Calculated properties

diamond cubic Si [Fd-3m], interstitial Mn, charge +1, spin 2, about C3v symmetry, nucleus: Si with 4 Si at 2.35 to 2.43 Å and 1 Mn at 2.78 Å, 2.78 Å from the atom with the most spin, mean of 3 alike | PBEsol on HSE06 geometries (remark: the isotropic part lacks core polarization) | ²⁹Si isotropic hyperfine coupling constant -2.25 MHz | anisotropic HF interaction constant b for ²⁹Si (defined by A∥ = a + 2b) 0.16 MHz